DFT results

the gas-phase dissociation IrO2I2⁺ (rearranged) → IrO2I⁺ + I | ωB97M-V//ωB97X-D3(BJ) (remark: not checked against measurements) | dissociation energy at 0 K 1.49 eV
otherwise Cl-passivated Si(001)-2×1 surface, reaction GaCl3(g) → GaCl2* + Cl* (dissociative adsorption) at the two atoms of one dimer (bare Si and bare Si), 2.36 nm² cell | r2SCAN+rVV10 | d(Ga-Si) of the new bond, product 2.42 angstrom | d(Cl-Si) of the new bond, product 2.10 angstrom
gaseous ZrCpCl⁺, cation of: chloro(cyclopentadienyl)zirconium | ωB97M-V//ωB97X-D3(BJ) | multiplicity of the electronic ground state 2
methylated amorphous SiO2 (a model of SiOCH), with 2.8 Si-CH3 and 1.4 OH per nm², reaction O-H* + Ru(EtCp)2 → O-Ru(EtCp)* + EtCpH (Ru(EtCp)2 = bis(ethylcyclopentadienyl)ruthenium) at a full inhibitor layer of methanesulfonic acid (bound by MeSO3H + OH* → CH3SO3* + H2O; 0.7 per nm²), 1.45 nm² cell, gas at 10 Pa | transition-state theory on rev-vdW-DF2//r2SCAN+rVV10 (remark: not checked against measurements; one patch of a glass that a learned potential made; the slab may have a lower form; with estimated vibrations) | lg(r_net / s⁻¹) per site, competing pathways excluded, T = 150 °C -23.6 | lg(r_net / s⁻¹) per site, competing pathways excluded, T = 250 °C -18.5 | lg(r_net / s⁻¹) per site, competing pathways excluded, T = 350 °C -15.4
Mo(110) surface with a 1/2 ML (2×1) oxygen overlayer in threefold sites, Si atom (in C3H7Cl2Si; bonded to C and 2 Cl, and to O of the surface) of reacted Si(nPr)Cl3 (split into C3H7Cl2Si (on O) and Cl (on Mo)), coverage 0.89 per nm² | PBEsol ΔSCF on r2SCAN+rVV10 geometries (remark: not checked against measurements; other products may be lower) | core-level Si 2p3/2 binding-energy shift (relative to Si bonded to C and 3 Cl in gaseous Si(nPr)Cl3, after adding the adsorbate-free surface's work function) -1.19 eV
the reaction CH3CH(CH3)NCHCNC(CH2)CH2* + O* → CH3CH(CH2)NCHCNC(CH2)CH2* + OH* on Ni(111) | harmonic transition-state theory on RPBE//rev-vdW-DF2 | 200 °C forward rate constant per site at unit coverages, log10(k/s⁻¹) -4.6 | 300 °C forward rate constant per site at unit coverages, log10(k/s⁻¹) -1.6 | 400 °C forward rate constant per site at unit coverages, log10(k/s⁻¹) 0.5 | log10 of the backward rate constant in site⁻¹ s⁻¹ at 300 °C and unit coverages 4.3
anatase (TiO2), zinc dopant on a titanium site, charge -2, atom: Ti with 6 O at 1.86 to 2.03 Å, 3.0 Å from the defect | r2SCAN ΔSCF (remark: such values missed their lab check, which had only other elements) | ΔBE(Ti 2p) vs. defect-free bulk -0.34 eV | Ti 2p BE shift due to initial-state effects, relative to the perfect lattice -0.37 eV | core-hole screening component of the titanium 2p XPS chemical shift vs. the defect-free crystal 0.03 eV
aqueous [Ce(C6H5O2)(H2O)7]²⁺ ion, capped square antiprismatic, doublet, ligand bound by 1 phenolic O and 1 phenolic OH, protonated at coordinated phenolic O; ligand, in any protonation state: catecholate | B3LYP-D4/C-PCM with 12 explicit outer waters | mean bond length from Ce to the ligand's phenolic O 2.458 Å | mean bond length from Ce to the ligand's phenolic OH 2.643 Å | mean Ce–O(aqua) distance 2.642 angstrom | hydrogen-bond number NHB (donor: solute, acceptor: outer waters) 14 | nHB accepted from outer-shell waters 7
CO2 adsorbed on β-Si3N4(0001) with 6.0 OH and 6.0 NH per nm², coverage 0.67 per nm², intact | RPBE-D3//r2SCAN+rVV10 (remark: not checked against measurements; the surface is metastable, as it has a lower form) | energy of adsorption, negative when adsorption is favorable -0.24 eV
cyclo[CH2CH2CH2CH2CHCH] adsorbate on CsCl-type RuSi(110), Ru/Si-terminated | detailed balance with unit sticking on r2SCAN+rVV10//rev-vdW-DF2 (remark: the same calculation in rev-vdW-DF2 missed its lab check on binding energies) | log10(k_des/s⁻¹) at 200 °C 6.7 | log10(k_des/s⁻¹) at 300 °C 8.5 | log10(k_des/s⁻¹) at 400 °C 9.7
the reaction HCO* → CH* + O* on Ni-terminated δ-Ni2Si(100) (axes b < a < c) | r2SCAN+rVV10//rev-vdW-DF2 (remark: not checked against measurements) | reaction energy with each species adsorbed separately -0.25 eV
gas-phase reaction AlH(CH3)2 → Al(CH2)(CH3) + H2 | r2SCAN+rVV10//PBE0-D3(BJ) (remark: the same calculation in ωB97M-V missed its lab check on main-group barriers; the saddle lies below the separated products) | transition-state enthalpy relative to reactants at 298 K, one step 270.2 kJ mol⁻¹